According to r2SCAN meta-GGA, the (001) face of CaCrOTe$_{2}$ (C2/m) (a half-occupied layer of Te termination above Te and Cr) has a WF of 4.8 eV. According to r2SCAN meta-GGA, the (10$\bar{1}$0) face of cobalt niobium sulfide (CoNb$_{3}$S$_{6}$) (P6$_{3}$22) (a half-occupied layer of Nb$_{2}$S$_{4}$ termination above CoNb$_{2}$S$_{4}$) has a WF of 4.4 eV. At the r2SCAN+rVV10 level, the (10$\bar{1}$1) face of lanthanum iodide (LaI) (P6$_{3}$/mmc) (I termination above La) shows a WF of 2.8 eV. According to r2SCAN+rVV10, the SrZnBi2 (103) surface (I4/mmm, #139) (top layer Bi, then Zn) has a WF of 3.5 eV. At the r2SCAN meta-GGA level, the (100) face of VAuGa intermetallic (P4/nmm) (a half-occupied layer of VAuGa termination above VAuGa) shows a WF of 4.0 eV. At the r2SCAN meta-GGA level, the (001) surface of Sc5AsS4 (Immm) (ending in half a plane of ScAs over ScS) shows a WF of 3.7 eV. At the r2SCAN meta-GGA level, the (101) face of yttrium titanium germanide (YTiGe) (P4/nmm) (Ti termination above 2 Ge) shows a WF of 3.7 eV. At the r2SCAN meta-GGA level, the (001) surface of RuPS (P21/c) (ending in P over S) shows a WF of 5.0 eV.